{"compound": "C1 N2 O2 Tm2", "space_group": "P3̄m1", "method": "DFT (r2SCAN)", "remark": "4f levels left out", "first-order pressure coefficient of the electronic gap [meV/GPa]": 14.0, "theoretical volume deformation potential of the band gap aV [eV]": -1.99, "theoretical change in the smallest direct energy gap per unit volumetric strain [eV]": -2.18, "bulk modulus [GPa]": 142}
{"compound": "B4 Bi1 Cr3 O12", "space_group": "R32", "method": "r2SCAN+U", "first-order pressure coefficient of the electronic gap [meV/GPa]": 14.3, "theoretical volume deformation potential of the band gap aV [eV]": -2.57, "logarithmic derivative of the magnetic moment with respect to volume": 0.15, "bulk modulus [GPa]": 179}
{"compound": "RuSe2", "space_group": "Pnnm", "method": "DFT (r2SCAN)", "first-order pressure coefficient of the electronic gap [meV/GPa]": 4.3, "theoretical volume deformation potential of the band gap aV [eV]": -0.60, "theoretical change in the smallest direct energy gap per unit volumetric strain [eV]": -1.24, "bulk modulus [GPa]": 141}
{"compound": "C₁₄H₁₂Cl₂O₂", "space_group": "P1̄", "method": "r2SCAN+rVV10", "first-order pressure coefficient of the electronic gap [meV/GPa]": -185, "theoretical volume deformation potential of the band gap aV [eV]": 2.24, "theoretical change in the smallest direct energy gap per unit volumetric strain [eV]": 1.02, "bulk modulus [GPa]": 12.1}
{"compound": "Ca1 O4 V2", "space_group": "R3m", "method": "r2SCAN+U", "first-order pressure coefficient of the electronic gap [meV/GPa]": -13.2, "theoretical volume deformation potential of the band gap aV [eV]": 1.96, "theoretical change in the smallest direct energy gap per unit volumetric strain [eV]": 1.75, "logarithmic derivative of the magnetic moment with respect to volume": 0.26, "bulk modulus [GPa]": 148}
{"compound": "SrLaMnTaO6", "space_group": "Pc", "method": "r2SCAN+U", "first-order pressure coefficient of the electronic gap [meV/GPa]": -49.3, "theoretical volume deformation potential of the band gap aV [eV]": 7.34, "theoretical change in the smallest direct energy gap per unit volumetric strain [eV]": 7.40, "logarithmic derivative of the magnetic moment with respect to volume": 0.08, "bulk modulus [GPa]": 149}
{"compound": "NiCr3O6", "space_group": "R3", "method": "r2SCAN+U", "first-order pressure coefficient of the electronic gap [meV/GPa]": -4.4, "theoretical volume deformation potential of the band gap aV [eV]": 0.99, "theoretical change in the smallest direct energy gap per unit volumetric strain [eV]": 1.10, "logarithmic derivative of the magnetic moment with respect to volume": 0.29, "bulk modulus [GPa]": 227}
{"compound": "C₄H₁₂O₁₄P₂Zn", "space_group": "P1̄", "method": "r2SCAN+rVV10", "first-order pressure coefficient of the electronic gap [meV/GPa]": -110, "theoretical volume deformation potential of the band gap aV [eV]": 3.02, "theoretical change in the smallest direct energy gap per unit volumetric strain [eV]": 3.63, "bulk modulus [GPa]": 27.6}
{"compound": "Ca1 S4 Si1 Sr1", "space_group": "P2₁/m", "method": "DFT (r2SCAN)", "first-order pressure coefficient of the electronic gap [meV/GPa]": -51.6, "theoretical volume deformation potential of the band gap aV [eV]": 2.09, "bulk modulus [GPa]": 40.5}
{"compound": "Cr1 Mn2 O9 Pb2", "space_group": "P1̄", "method": "r2SCAN+U", "first-order pressure coefficient of the electronic gap [meV/GPa]": -17.8, "theoretical volume deformation potential of the band gap aV [eV]": 1.03, "theoretical change in the smallest direct energy gap per unit volumetric strain [eV]": 0.81, "logarithmic derivative of the magnetic moment with respect to volume": 0.16, "bulk modulus [GPa]": 58.0}
{"compound": "Cs2 Ni1 P2 S6", "space_group": "P2₁/c", "method": "r2SCAN+rVV10", "first-order pressure coefficient of the electronic gap [meV/GPa]": -23.0, "theoretical volume deformation potential of the band gap aV [eV]": 0.47, "theoretical change in the smallest direct energy gap per unit volumetric strain [eV]": 0.42, "logarithmic derivative of the magnetic moment with respect to volume": -0.01, "bulk modulus [GPa]": 20.4}
{"compound": "Bi1 S1", "space_group": "Pnma", "method": "r2SCAN+rVV10", "first-order pressure coefficient of the electronic gap [meV/GPa]": -48.4, "theoretical volume deformation potential of the band gap aV [eV]": 1.34, "theoretical change in the smallest direct energy gap per unit volumetric strain [eV]": 1.79, "bulk modulus [GPa]": 27.6}
{"compound": "Cl4 Cs2 Pt1", "space_group": "P4/mmm", "method": "r2SCAN+rVV10", "first-order pressure coefficient of the electronic gap [meV/GPa]": -37.4, "theoretical volume deformation potential of the band gap aV [eV]": 0.48, "theoretical change in the smallest direct energy gap per unit volumetric strain [eV]": 0.48, "bulk modulus [GPa]": 12.7}
{"compound": "Ge1 N4 Sn1 Zn2", "space_group": "I4̄", "method": "DFT (r2SCAN)", "first-order pressure coefficient of the electronic gap [meV/GPa]": 24.4, "theoretical volume deformation potential of the band gap aV [eV]": -4.09, "theoretical change in the smallest direct energy gap per unit volumetric strain [eV]": -4.09, "bulk modulus [GPa]": 168}
{"compound": "Ta9O21(PO4)", "space_group": "I-4", "method": "DFT (r2SCAN)", "first-order pressure coefficient of the electronic gap [meV/GPa]": 20.7, "theoretical volume deformation potential of the band gap aV [eV]": -4.11, "theoretical change in the smallest direct energy gap per unit volumetric strain [eV]": -2.97, "bulk modulus [GPa]": 198}
{"compound": "Ca2 Ni1 O6 W1", "space_group": "P2₁/c", "method": "r2SCAN+U", "first-order pressure coefficient of the electronic gap [meV/GPa]": -10.4, "theoretical volume deformation potential of the band gap aV [eV]": 1.68, "logarithmic derivative of the magnetic moment with respect to volume": 0.01, "bulk modulus [GPa]": 161}
{"compound": "hocartite (Ag₂FeSnS₄)", "method": "DFT (r2SCAN)", "first-order pressure coefficient of the electronic gap [meV/GPa]": 31.3, "theoretical volume deformation potential of the band gap aV [eV]": -1.92, "theoretical change in the smallest direct energy gap per unit volumetric strain [eV]": -0.62, "logarithmic derivative of the magnetic moment with respect to volume": 0.15, "bulk modulus [GPa]": 61.2}
{"compound": "NaErS2", "space_group": "R-3m", "method": "DFT (r2SCAN)", "remark": "4f levels left out", "first-order pressure coefficient of the electronic gap [meV/GPa]": -45.8, "theoretical volume deformation potential of the band gap aV [eV]": 2.30, "theoretical change in the smallest direct energy gap per unit volumetric strain [eV]": 1.57, "bulk modulus [GPa]": 50.2}
{"compound": "C7H8S", "space_group": "P21/c", "method": "r2SCAN+rVV10", "first-order pressure coefficient of the electronic gap [meV/GPa]": -178, "theoretical volume deformation potential of the band gap aV [eV]": 1.98, "theoretical change in the smallest direct energy gap per unit volumetric strain [eV]": 1.27, "bulk modulus [GPa]": 11.1}
{"compound": "Nb2 Pd3 S8", "space_group": "Pbam", "method": "DFT (r2SCAN)", "first-order pressure coefficient of the electronic gap [meV/GPa]": -67.6, "theoretical volume deformation potential of the band gap aV [eV]": 1.59, "theoretical change in the smallest direct energy gap per unit volumetric strain [eV]": 1.40, "bulk modulus [GPa]": 23.5}
{"compound": "Cu1 O6 Ru1 Sr2", "space_group": "Cm", "method": "DFT (r2SCAN)", "first-order pressure coefficient of the electronic gap [meV/GPa]": 1.6, "theoretical volume deformation potential of the band gap aV [eV]": -0.24, "theoretical change in the smallest direct energy gap per unit volumetric strain [eV]": -0.17, "logarithmic derivative of the magnetic moment with respect to volume": -0.40, "bulk modulus [GPa]": 147}
{"compound": "Ba5 Fe4 S11", "space_group": "Pmn2₁", "method": "r2SCAN+rVV10", "first-order pressure coefficient of the electronic gap [meV/GPa]": -45.4, "theoretical volume deformation potential of the band gap aV [eV]": 1.84, "theoretical change in the smallest direct energy gap per unit volumetric strain [eV]": 1.84, "logarithmic derivative of the magnetic moment with respect to volume": 0.17, "bulk modulus [GPa]": 40.5}
{"compound": "Bi14 O24 Se1", "space_group": "P1", "method": "DFT (r2SCAN)", "first-order pressure coefficient of the electronic gap [meV/GPa]": -54.8, "theoretical volume deformation potential of the band gap aV [eV]": 2.72, "theoretical change in the smallest direct energy gap per unit volumetric strain [eV]": 2.72, "bulk modulus [GPa]": 49.6}
{"compound": "Ba2 Br1 H3", "space_group": "P3̄m1", "method": "DFT (r2SCAN)", "first-order pressure coefficient of the electronic gap [meV/GPa]": -22.3, "theoretical volume deformation potential of the band gap aV [eV]": 0.70, "theoretical change in the smallest direct energy gap per unit volumetric strain [eV]": -1.80, "bulk modulus [GPa]": 31.4}
{"compound": "Be3 N2", "space_group": "Ia3̄", "method": "DFT (r2SCAN)", "first-order pressure coefficient of the electronic gap [meV/GPa]": 5.0, "theoretical volume deformation potential of the band gap aV [eV]": -1.13, "theoretical change in the smallest direct energy gap per unit volumetric strain [eV]": -1.13, "bulk modulus [GPa]": 227}
{"compound": "O5 P2", "space_group": "Fdd2", "method": "DFT (r2SCAN)", "first-order pressure coefficient of the electronic gap [meV/GPa]": 53.1, "theoretical volume deformation potential of the band gap aV [eV]": -1.73, "theoretical change in the smallest direct energy gap per unit volumetric strain [eV]": -1.73, "bulk modulus [GPa]": 32.5, "measured": "O5 P2 (amorphous): bulk modulus = 25.3 GPa"}
{"compound": "Ba4 Hf1 O12 Ti3", "space_group": "I4mm", "method": "DFT (r2SCAN)", "first-order pressure coefficient of the electronic gap [meV/GPa]": 12.3, "theoretical volume deformation potential of the band gap aV [eV]": -1.85, "bulk modulus [GPa]": 151}
{"compound": "As1 Sb1 Te3", "space_group": "Pnma", "method": "r2SCAN+rVV10", "first-order pressure coefficient of the electronic gap [meV/GPa]": 57.7, "theoretical volume deformation potential of the band gap aV [eV]": -1.36, "theoretical change in the smallest direct energy gap per unit volumetric strain [eV]": -2.01, "bulk modulus [GPa]": 23.6}
{"compound": "Cs1 Ho1 K2 O8 P2", "space_group": "P3̄m1", "method": "DFT (r2SCAN)", "remark": "4f levels left out", "first-order pressure coefficient of the electronic gap [meV/GPa]": 108, "theoretical volume deformation potential of the band gap aV [eV]": -6.09, "theoretical change in the smallest direct energy gap per unit volumetric strain [eV]": -6.03, "bulk modulus [GPa]": 56.4}
{"compound": "Cu1 Lu2 O4", "space_group": "I4/mmm", "method": "DFT (r2SCAN)", "first-order pressure coefficient of the electronic gap [meV/GPa]": 0.9, "theoretical volume deformation potential of the band gap aV [eV]": -0.15, "theoretical change in the smallest direct energy gap per unit volumetric strain [eV]": -0.01, "logarithmic derivative of the magnetic moment with respect to volume": 0.21, "bulk modulus [GPa]": 167}
{"compound": "CaS2", "space_group": "I4/mcm", "method": "DFT (r2SCAN)", "first-order pressure coefficient of the electronic gap [meV/GPa]": -9.7, "theoretical volume deformation potential of the band gap aV [eV]": 0.58, "theoretical change in the smallest direct energy gap per unit volumetric strain [eV]": 0.56, "bulk modulus [GPa]": 59.6}
{"compound": "H4 Mg1 Ni1 Sr1", "space_group": "P2₁3", "method": "DFT (r2SCAN)", "first-order pressure coefficient of the electronic gap [meV/GPa]": 4.5, "theoretical volume deformation potential of the band gap aV [eV]": -0.23, "theoretical change in the smallest direct energy gap per unit volumetric strain [eV]": -1.00, "bulk modulus [GPa]": 52.2}